r²SCAN ΔSCF on r²SCAN+rVV10 geometries predicts that an N atom (bonded to 2 C and Hf, and to Al of the surface) of intact adsorbed HfCp(NMe2)3 on clean (111) surface of aluminum (coverage 0.91 per nm²) (remark: not checked against measurements) has an initial-state part of the N 1s shift (relative to N bonded to 2 C and Hf in gaseous HfCp(NMe2)3, a mean over 3 such atoms, after adding the adsorbate-free surface's work function) of 2.46 eV.